Computed values

When Fe6In5Pb (space group Immm) is calculated with HISS (remark: doubtful: it includes the strain energy of another functional's geometry), the mixing energy relative to FeIn and FePb in the P6/mmm structure is -13.33 meV/atom.